Computed values

Compound; Space group; Functional; Result
ZnHf2Zr3Ta2O16; P-1; DFT-r2SCAN; incompressibility 205 GPa
double perovskite Sr₂AlNbO₆; -; DFT-r2SCAN; "exothermicity of the reaction with ice 0.03 eV per molecule; first-step mass uptake from ice 48.4 %"
tetragonal ordered CaSnTe₁.₇₅Se₀.₂₅; #99; DFT-r2SCAN; calculated band gap Eg 0.74 eV
tetragonal PbCm₂S₄; #122; DFT-HSE06; volume per atom 22.7 Å³/atom